Within r2SCAN+rVV10, monoclinic La1 Ni2 Te5 Y1 in P2/m is found to have a net magnetic moment of 0.0 μB/atom.

Within DFT-r2SCAN, tetragonal Nb1 O3 V2 in P4/mmm is found to have a net magnetic moment of 0.0 μB/atom.

triclinic Ga1 In1 O4 Sr1 in P-1 was studied in DFT-r2SCAN, where its net magnetic moment equals 0.0 μB/atom.

Within r2SCAN+rVV10, triclinic Ga1 Hg1 I3 Te1 in P1 is found to have a net magnetic moment of 0.0 μB/atom.

Within r2SCAN+rVV10, orthorhombic Mo1 O7 Si2 in Pnc2 is found to have a net magnetic moment of 0.0 μB/atom.

hexagonal La1 Pd5 in P6/mmm was studied in DFT-r2SCAN, where its net magnetic moment equals 0.0 μB/atom.

tetragonal As2 Ba2 Mn2 Te2 Zn1 in P-4m2 was studied in r2SCAN+rVV10, where its net magnetic moment equals 0.0 μB/atom.

monoclinic Fe3 Ga1 K4 O8 in Cc was studied in PBE0, where its net magnetic moment equals 0.0 μB/atom.

tetragonal Lu2 Mo1 O5 in P42/m was studied in DFT-r2SCAN, where its net magnetic moment equals 0.0 μB/atom.

Within DFT-r2SCAN, monoclinic Fe1 O4 Os1 in P2/c is found to have a net magnetic moment of 0.3 μB/atom.

Within DFT-PBEsol, tetragonal Be1 Co2 in I4/mcm is found to have a net magnetic moment of 0.8 μB/atom.

Co3Zn3Ge4 in Im-3m was studied in DFT-r2SCAN (remark: the magnetic order is undecided), where its net magnetic moment equals 0.0 μB/atom.

Within DFT-r2SCAN, trigonal Au1 O2 P1 Sr3 in P3m1 is found to have a net magnetic moment of 0.0 μB/atom.

Within DFT-r2SCAN, orthorhombic In1 O4 Rh1 Sr1 in Pmn21 is found to have a net magnetic moment of 0.0 μB/atom.

Within DFT-r2SCAN, orthorhombic In2 O6 Ru1 in P212121 (remark: the magnetic order is undecided) is found to have a net magnetic moment of 0.2 μB/atom.

Within r2SCAN+rVV10, hexagonal Cu2 Mo1 Te5 in P-6m2 is found to have a net magnetic moment of 0.0 μB/atom.